- diamond-cubic Ge [Fd-3m], N on Ge's site next to interstitial H, at the measured lattice, charge 0, atom: Ge with 3 Ge at 2.42 to 2.43 Å and 1 N at 3.10 Å, 2.0 Å from the defect: DFT-r2SCAN Bader charge of Ge (ground state) -0.12 e, change in the Bader charge of Ge (from the perfect crystal) -0.12 e
- zinc-blende SiGe, Ta(Si) defect, ordered alloy phase, net charge +1: DFT-r2SCAN (remark: leaves out electrons in basins with no nucleus) Bader charge of Ge (one atom 1.9 Å from the defect's centre) -0.12 e, Bader charge of Ge (mean over 2 atoms 2.2 Å from the defect's centre) -0.30 e, Bader charge of Si (one atom 3.1 Å from the defect's centre) -0.02 e, Bader charge of Si (mean over 2 atoms 3.2 Å from the defect's centre) -0.04 e, Bader charge of Ge (one atom 3.3 Å from the defect's centre) -0.25 e, Bader charge of Ge (mean over 3 atoms 3.8 Å from the defect's centre) -0.41 e